{"formula": "monoclinic Ga2O3", "case": "In_Ga-V_O associate, charge +1, spin 1/2, on the Ga site with 4 O at a mean 1.84 Å and the O site with 3 Ga at a mean 1.91 Å, about Cs symmetry, nucleus: Ga with 6 O at 1.92 to 2.08 Å, 3.53 Å from the atom with the most spin, mean of 2 alike", "xc": "HSE06 hybrid DFT", "remark": "this charge is never the stable one; the isotropic part lacks core polarization", "⁶⁹Ga isotropic hyperfine coupling [MHz]": 24.1, "⁶⁹Ga anisotropic hyperfine parameter b (A∥ = a + 2b) [MHz]": 1.08}
{"formula": "hexagonal GaN", "case": "Cd_Ga-Cd_Ga associate, charge +1, spin 3/2, about C1 symmetry, nucleus: Ga with 4 N at 1.94 Å, 5.18 Å from the atom with the most spin", "xc": "r2SCAN on HSE06 geometries", "remark": "the isotropic part lacks core polarization; in a test radical the isotropic part was over 25% off the all-electron value", "⁶⁹Ga isotropic hyperfine coupling [MHz]": -21.5, "⁶⁹Ga anisotropic hyperfine parameter b (A∥ = a + 2b) [MHz]": 0.41}